Relaxed structures from a DFT study of the aqueous cleavage of the Ta-O bond of TaO(OH)2-OTaO(OH)2 (a cluster model of Ta2O5) by HCl; 3 further explicit waters, its parts already together

They can include metastable forms and fragments. Learned potentials proposed many of the starting structures.

An intermediate (1 Cl, 11 H, 10 O and 2 Ta atoms, singlet), relaxed in B3LYP-D4 in a continuum of water:
24
pbc="F F F"
O 1.586 1.121 0.737
Ta 1.624 -0.991 -0.111
O 1.599 -2.805 -0.748
O 2.203 -1.47 1.663
O -0.309 -0.898 0.37
Ta -1.927 0.051 0.557
O -2.407 -0.421 2.364
O -3.122 -1.242 -0.224
O -1.443 0.675 -1.552
Cl -3.814 1.701 0.182
O 3.431 -0.478 -0.654
O -0.952 1.701 1.093
O 0.996 -0.099 -1.808
H -1.585 1.604 -1.792
H -1.3 2.603 1.081
H 1.597 0.379 -2.397
H -0.474 0.449 -1.764
H -3.971 -1.211 -0.685
H -2.011 0.008 3.138
H 3.672 0.161 -1.339
H 1.348 -3.078 -1.644
H 2.547 -1.017 2.444
H 2.051 1.78 0.197
H 0.661 1.477 0.894
